[HSE06] melt-quenched amorphous Ta2O5, lutetium-on-tantalum substitution, ⟨…⟩ over sites (remark: this method missed its lab check; a learned potential made the glass; only 3 of 6 sites gave a value): vertical transition level (-2 → -1) relative to the valence band maximum = 0.28 eV, vertical transition level (-2 → -1), depth below the conduction band minimum = 4.57 eV
[HSE06] melt-quenched amorphous Nb2O5, fluorine-on-oxygen substitution, ⟨…⟩ over sites (remark: this method missed its lab check; a learned potential made the glass; only 2 of 6 sites gave a value): vertical transition level (-1 → 0) relative to the valence band maximum = 3.01 eV, vertical transition level (-1 → 0), depth below the conduction band minimum = 1.26 eV